Calculated properties

At the r2SCAN level, tetragonal palladium indium selenide Pd$_5$InSe$_2$(001) (I4/mmm, no. 139) shows an E$_{ads}$(H) from r2SCAN of 0.39 eV, an OOH adsorption energy using the regularized-restored SCAN (r²SCAN) functional of 4.948 eV and an E$_{ads}$(H) − E$_{ads}$(OOH) (r²SCAN) of -4.56 eV.
At the optB86b-vdW level, monoclinic GeSe$_3$ (P2$_1$/m, no. 11) shows a calculated density of 5.22 g/cm³, a signed distance to the hull of all other phases (positive above) of 84 meV atom⁻¹ and a DOS at E$_F$ of 0.04 per eV per atom. In the lab, GeSe3 (amorphous) shows a density of 4.355 g/cm³ (293 K).
At the r2SCAN+rVV10 level, NiAs-type PtBi(10$\bar{1}$0) shows a workfunction of 4.21 eV.
At the r2SCAN+rVV10 level, a neutral Tl vacancy in TlEr3Te2 (C2/m) (Tl-rich) shows a defect formation energy of 2.07 eV.
At the r2SCAN level, tetragonal barium vanadium oxide Ba$_2$V$_2$O$_5$ (P4/mmm, no. 123) shows a magnetic moment per atom of 0.00 μ_B/atom.
According to r2SCANh, monoclinic VAl$_{35}$As$_{18}$P$_{18}$ (Pm, no. 6) (remark: the magnetic order is undecided) has a maximum local moment m$_{max}$ of 1.81 μB and a magnetisation μ$_{0M}$ of 0.01 T.
According to r2SCAN+rVV10, trigonal indium selenide InSe (P$\bar{3}$m1, no. 164) has a magnetic moment per atom of 0.00 μ_B/atom.
At the HSE06 level, monoclinic niobium vanadium phosphide NbV$_{15}$P$_{64}$ (C2, no. 5) shows a computed band gap E$_g$ of 0.55 eV.
At the PBEsol level, Nb3AsTe3 (P63/m) shows an average volume per atom of 23.5 A^3/atom.
At the r2SCAN+rVV10 level, monoclinic ordered W$_{0.125}$Mo$_{0.875}$Se$_2$ (Cm, no. 8) shows a heat of formation of -0.74 eV per atom.
At the r2SCAN level, tetragonal rhodium silicide Rh$_2$Si (I4/mcm, no. 140) shows a K$_0$ of 246 GPa.
At the r2SCAN level, tetragonal magnesium scandium selenide MgScSe$_2$ (P4/mmm, no. 123) (non-spin-polarized) shows an average volume per atom of 20.6 A^3/atom.
At the r2SCAN level, tetragonal potassium silver tin selenide K$_3$AgSn$_3$Se$_8$ (P4/nbm, no. 125) shows a magnetic moment per atom of 0.00 μ_B/atom.
According to PBEsol, FeCoSi (Pnma) has an average volume per atom of 10.3 A^3/atom.
According to r2SCAN, HfNi2Si3 (I4/mmm) has a calculated density of 7.65 g/cm³, a signed distance to the hull of all other phases (positive above) of -4 meV atom⁻¹, a cohesive energy per atom of 5.61 eV per atom and a DOS at E$_F$ of 0.30 per eV per atom.
At the GLLB-SC level, monoclinic Ag$_2$Al$_2$TeSe$_3$ (C2, no. 5) shows a computed difference between the direct and fundamental band gaps (GLLB-SC) of 0.00 eV.